## Bi1 La1 O2 S1 (P2_1/m)
r²SCAN results
highest LO frequency of the IR-active modes: 540 1/cm

## hübnerite (manganese tungsten oxide)
r²SCAN+U results
Mn-projected mean phonon frequency: 189 1/cm
W-projected mean phonon frequency: 194 1/cm
O-projected mean phonon frequency: 467 1/cm

## Sr(OH)2·H2O (Pmc2_1)
r²SCAN+rVV10 and r²SCAN results
max. thickness-shear k²: 6.2 %
maximum effective transverse piezoelectric coefficient e31,f: 0.35 C/m2
energy harvesting figure of merit in the optimum orientation: 2.1 GPa

## F6 O4 Sr1 Zr3 (Fm-3m)
r²SCAN results
low-frequency dielectric constant: 16.8

## O4 Rb2 Zn3 (C2/c), at 300 kelvin
r²SCAN results
lattice thermal conductivity (κl) along [100]: 2.1 W/(m·K)
lattice thermal conductivity κl in the b direction: 2.2 W/(m·K)
κph ∥ c: 3.0 W/(m·K)

## O4 Se3 Sm4 (Amm2), conduction-band electrons
r²SCAN + spin-orbit coupling results
S (300 K, doping 1e+18 cm⁻³): -471 μV/K
S (300 K, doping 1e+19 cm⁻³): -280 μV/K
S (300 K, doping 1e+20 cm⁻³): -128 μV/K
S (300 K, doping 1e+21 cm⁻³): -34 μV/K

## strontium trisulfide (P-42_1m)
r²SCAN results
elastic modulus c11: 75.1 GPa
elastic modulus c12: 44.4 GPa
elastic modulus c13: 18.9 GPa
elastic modulus c33: 74.3 GPa
elastic modulus c44: 22.4 GPa
elastic modulus c66: 44.5 GPa

## K1 O6 S1 V1 (P2_12_12_1)
r²SCAN results
K-projected mean phonon frequency: 106 1/cm
V-projected mean phonon frequency: 374 1/cm
S-projected mean phonon frequency: 668 1/cm
O-projected mean phonon frequency: 486 1/cm

## K2NiF4-type distrontium stannate (I4/mmm), Sn 3d5/2 level
HSE06 results
VBM-referenced binding energy (BE): 480.74 eV

## Hf2 Mg3 N6 Zr1 (C2/m), at 600 kelvin
r²SCAN results
frequency at 50% cumulative lattice thermal conductivity: 74 1/cm
frequency at 90% cumulative lattice thermal conductivity: 297 1/cm

## Pt4 Sb4 Ti3 (I-42m)
r²SCAN results
√⟨u²⟩ per Cartesian component for Ti at 298 K: 0.069 Å
√⟨u²⟩ per Cartesian component for Pt at 298 K: 0.070 Å
√⟨u²⟩ per Cartesian component for Sb at 298 K: 0.072 Å

## Ca4 N2 S1 (Cmcm), conduction-band electrons
r²SCAN + spin-orbit coupling results
peak relaxation-time-normalized power factor at 300 K with S at least 100 μV K⁻¹ in absolute value: 2.5 ×10¹⁰ W/(m K² s)
peak relaxation-time-normalized power factor at 600 K with S at least 100 μV K⁻¹ in absolute value: 6.8 ×10¹⁰ W/(m K² s)

## Cu4 La1 Ni1 (P-6m2)
r²SCAN results
plasma frequency: 4.0 eV
square root of the mean-square Fermi velocity: 0.46 ×10⁶ m/s
ω_log: 13 meV
α²F(ω)/ω-weighted RMS phonon energy: 15 meV
λ⟨(ħω)²⟩: 67 meV²
phonon energy at 50% of the integrated e-ph coupling strength λ: 14 meV

## Cr1 F6 Sn2 (P-1)
r²SCAN+U+rVV10 and HSE06 results
highest LO frequency of the IR-active modes: 557 1/cm

## As1 Ga1 S1 Zn1 (R3m), holes in the valence band
r²SCAN + spin-orbit coupling results
peak relaxation-time-normalized power factor at 300 K with S at least 100 μV K⁻¹ in absolute value: 3.9 ×10¹⁰ W/(m K² s)

## titanium(III) oxide chloride (Pmmn)
r²SCAN+U+rVV10 results
remark: without LO-TO splitting
highest Γ-point phonon frequency: 598 1/cm